DFT results

Crystal; Symmetry; System; Functional; Remark; Result
β-silicon nitride; -; Hf_Si-V_N, charge -1, on the N site with 3 Si at 1.73 Å, atom: Si with 3 N at 1.78 to 1.81 Å, 1.7 Å from the defect; PBEsol ΔSCF on r2SCAN geometries; "such values missed their lab check; the frozen core may make Si's shifts 10 to 20% too large"; core-level Si 2p binding-energy shift (relative to the perfect crystal) -1.86 eV
SiO2 on Si0.75Ge0.25(001) biaxially strained to the Si lattice constant; -; "Si atom (bonded to 1 H at 1.47 Å, 2 O at 1.62 to 1.76 Å and 1 Si at 2.31 Å; bonded to the added H; 0.2 Å into the Si0.75Ge0.25 from the interface) at interstitial H (charge +1; 0.4 Å into the amorphous SiO2 from the interface) in a stack"; PBEsol ΔSCF on HSE06 geometries; "atoms' shifts narrowly missed their lab check; one small model of the interface; the alloy is an ordered stand-in; includes a wider rearrangement of the stack; the frozen core made Si's shifts 12% too large in test molecules"; "core-level Si 2p binding-energy shift (relative to the mean line inside the Si0.75Ge0.25 without the defect) 2.44 eV; initial-state part of the Si 2p shift (relative to the mean line inside the Si0.75Ge0.25 without the defect) 1.42 eV; final-state (screening) part of the Si 2p shift (relative to the mean line inside the Si0.75Ge0.25 without the defect) 1.02 eV"
Si3N4/Si(001); -; "Si atom (bonded to 3 Si at 2.37 to 2.43 Å; 3.6 Å from the defect's centre; 9.3 Å into the Si from the other interface) at a Si vacancy (charge -2; 9.3 Å into the Si from the interface) in a stack"; HSE06 ΔSCF; "atoms' shifts narrowly missed their lab check; one small model of the interface; the frozen core made Si's shifts 12% too large in test molecules; not converged with the cell's size"; core-level Si 2p binding-energy shift (relative to the same atom without the defect) -1.09 eV
bilayer of a-Al2O3 on top of a-SiO2; -; "Si atom (bonded to 4 O at 1.60 to 1.62 Å; 3.4 Å from the defect's centre; 4.1 Å into the amorphous SiO2 from the interface) at interstitial H (charge +1; 3.3 Å into the amorphous SiO2 from the interface) in a stack"; r2SCAN ΔSCF on HSE06 geometries; "atoms' shifts narrowly missed their lab check; one small model of the interface; the frozen core made Si's shifts 12% too large in test molecules"; core-level Si 2p binding-energy shift (relative to the same atom without the defect) 0.90 eV
Si4O5N2/Si(001); -; "Si atom (bonded to 1 H at 1.47 Å, 1 N at 1.71 Å and 2 Si at 2.33 to 2.35 Å; bonded to the added H; 1.2 Å into the Si from the interface) at interstitial H (charge 0; spin moment 1 μB; at the interface) in a stack"; r2SCAN ΔSCF on HSE06 geometries; "atoms' shifts narrowly missed their lab check; one small model of the interface; the mean of any spin-split line; atoms move off their sites; the frozen core made Si's shifts 12% too large in test molecules"; core-level Si 2p binding-energy shift (relative to the same atom without the defect) -0.96 eV
4H-silicon carbide; -; Ti_Si-C_i, 4H polytype, charge +2, on the Si site with 4 C at 1.88 to 1.89 Å and the C site with 4 Si at 1.89 Å, atom: Si with 4 C at 1.84 to 1.89 Å, 1.9 Å from the defect; r2SCAN ΔSCF; "such values missed their lab check; the frozen core may make Si's shifts 10 to 20% too large"; "core-level Si 2p binding-energy shift (relative to the same site in the perfect crystal) 1.16 eV; core-level Si 2p binding-energy shift (relative to the mean over Si's sites in the perfect crystal) 1.18 eV; initial-state part of the Si 2p shift (relative to the same site in the perfect crystal) 1.21 eV; final-state (screening) part of the Si 2p shift (relative to the same site in the perfect crystal) -0.05 eV"
o-Hf0.5Zr0.5O2(100)/a-SiO2 heterostructure; -; "Si atom (bonded to 4 O at 1.60 to 1.65 Å; 3.0 Å from the defect's centre; 1.0 Å into the amorphous SiO2 from the interface) at an O vacancy with 2 La in place of Hf and Zr beside it (charge 0; 0.8 Å into the orthorhombic Hf0.5Zr0.5O2 from the interface) in a stack"; HSE06 ΔSCF; "atoms' shifts narrowly missed their lab check; one small model of the interface; the alloy is an ordered stand-in; includes a wider rearrangement of the stack; atoms move off their sites; the frozen core made Si's shifts 12% too large in test molecules"; core-level Si 2p binding-energy shift (relative to the same atom without the defect) 0.60 eV
SiO2 on Si3N4; -; "Si atom (bonded to 3 O at 1.59 to 1.62 Å and 1 N at 1.69 Å; 4.2 Å from the defect's centre; 0.4 Å into the amorphous SiO2 from the interface) at interstitial O (charge +1; spin moment 1 μB; 0.6 Å into the amorphous Si3N4 from the interface) in a stack"; HSE06 ΔSCF; "atoms' shifts narrowly missed their lab check; one small model of the interface; the mean of any spin-split line; the frozen core made Si's shifts 12% too large in test molecules"; core-level Si 2p binding-energy shift (relative to the same atom without the defect) 0.32 eV
CuAu-I ordered In0.5Ga0.5As; P-4m2, tetragonal; Si_In-Zn_Ga, In and Ga in alternate (001) planes (the real alloy is mostly random), charge 0, atom: Si with 4 As at 2.39 to 2.42 Å, part of the defect; r2SCAN ΔSCF; "such values missed their lab check; one k-point can split like atoms by about 0.3 eV; the frozen core may make Si's shifts 10 to 20% too large"; "core-level Si 2p binding-energy shift (relative to Si on Ga's site at charge +1) -0.35 eV; initial-state part of the Si 2p shift (relative to Si on Ga's site at charge +1) -0.34 eV; final-state (screening) part of the Si 2p shift (relative to Si on Ga's site at charge +1) -0.01 eV"
ZrO2/SiO2 on a (001)-oriented silicon substrate; -; "Si atom (bonded to 1 O at 1.68 Å and 3 Si at 2.39 to 2.49 Å; 1.3 Å from the defect's centre; 0.3 Å into the Si from the Si/SiO2 interface at the channel's upper face) at an O vacancy (charge 0; 0.1 Å into the amorphous SiO2 from the Si/SiO2 interface at the channel's upper face) in a stack"; HSE06 ΔSCF; "atoms' shifts narrowly missed their lab check; one small model of the interface; the frozen core made Si's shifts 12% too large in test molecules"; core-level Si 2p binding-energy shift (relative to the same atom without the defect) -0.65 eV
nitrided SiO2/4H-SiC(11-20); -; "Si atom (bonded to 1 O at 1.64 Å, 2 N at 1.76 to 1.77 Å and 1 C at 1.85 Å; 3.5 Å from the defect's centre; 0.8 Å into the 4H-SiC from the interface) at interstitial H (charge -1; 3.8 Å into the 4H-SiC from the interface) in a stack"; HSE06 ΔSCF; "atoms' shifts narrowly missed their lab check; one small model of the interface; the frozen core made Si's shifts 12% too large in test molecules"; core-level Si 2p binding-energy shift (relative to the same atom without the defect) -0.53 eV
C-type yttria; -; Si_Y-Zr_Y, charge -2, on the Y site with 6 O at 2.25 to 2.33 Å and the Y site with 6 O at 2.28 Å, atom: Si with 2 O at 1.77 to 1.81 Å, part of the defect; PBEsol ΔSCF on r2SCAN geometries; "such values missed their lab check; the frozen core may make Si's shifts 10 to 20% too large"; core-level Si 2p binding-energy shift (relative to Si on Y's site at charge +1) -3.70 eV
SiO2/Si(110); -; "Si atom (bonded to 2 O at 1.62 Å and 2 Si at 2.32 to 2.35 Å; bonded to the added O; 1.0 Å into the Si from the interface) at interstitial O (charge 0; 0.3 Å into the Si from the interface) in a stack"; HSE06 ΔSCF; "atoms' shifts narrowly missed their lab check; one small model of the interface; the frozen core made Si's shifts 12% too large in test molecules"; core-level Si 2p binding-energy shift (relative to the mean line inside the Si without the defect) 1.36 eV
heteroepitaxial Si0.5Ge0.5 on Si(001) constrained to the substrate's in-plane lattice constant; -; "Si atom (bonded to 1 Si at 2.36 Å and 2 Ge at 2.39 to 2.56 Å; 2.0 Å from the defect's centre; 3.5 Å into the Si0.5Ge0.5 from the interface) at a Ge vacancy (charge 0; 2.1 Å into the Si0.5Ge0.5 from the interface) in a stack"; PBEsol ΔSCF on HSE06 geometries; "atoms' shifts narrowly missed their lab check; one small model of the interface; the frozen core made Si's shifts 12% too large in test molecules"; "core-level Si 2p binding-energy shift (relative to the mean line inside the Si0.5Ge0.5 without the defect) 0.00 eV; initial-state part of the Si 2p shift (relative to the mean line inside the Si0.5Ge0.5 without the defect) 0.40 eV; final-state (screening) part of the Si 2p shift (relative to the mean line inside the Si0.5Ge0.5 without the defect) -0.40 eV"
SiO2/GaN(1-100) interface; -; "Si atom (bonded to 4 O at 1.58 to 1.67 Å; 2.8 Å from the defect's centre; 1.8 Å into the amorphous SiO2 from the interface) at an N vacancy with added 2 H (charge +3; 0.3 Å into the amorphous SiO2 from the interface) in a stack"; PBEsol ΔSCF on HSE06 geometries; "atoms' shifts narrowly missed their lab check; one small model of the interface; atoms move off their sites; the passivant doesn't stay bonded at the defect; a lower structure may be missing; the frozen core made Si's shifts 12% too large in test molecules"; "core-level Si 2p binding-energy shift (relative to the mean line inside the amorphous SiO2 without the defect) 0.95 eV; initial-state part of the Si 2p shift (relative to the mean line inside the amorphous SiO2 without the defect) 1.39 eV; final-state (screening) part of the Si 2p shift (relative to the mean line inside the amorphous SiO2 without the defect) -0.44 eV"
TaN(001)/amorphous SiO2/TaN(001) with an excess of 4.0 O atoms nm⁻²; -; "Si atom (bonded to 3 O at 1.63 to 1.65 Å and 1 Si at 2.41 Å; 1.5 Å from the defect's centre; 3.0 Å into the amorphous SiO2 from the electrode's outer plane) at an O vacancy (3.9 Å into the amorphous SiO2 from the electrode's outer plane) in a stack"; PBEsol ΔSCF on r2SCAN geometries; "atoms' shifts narrowly missed their lab check; one small model of the interface; the shift's zero is unsure by a few tenths of an eV; the frozen core made Si's shifts 12% too large in test molecules"; "core-level Si 2p binding-energy shift (relative to the mean line 3 to 5.5 Å from the metal in the amorphous SiO2 without the defect) -0.95 eV; initial-state part of the Si 2p shift (relative to the mean line 3 to 5.5 Å from the metal in the amorphous SiO2 without the defect) 0.01 eV; final-state (screening) part of the Si 2p shift (relative to the mean line 3 to 5.5 Å from the metal in the amorphous SiO2 without the defect) -0.96 eV"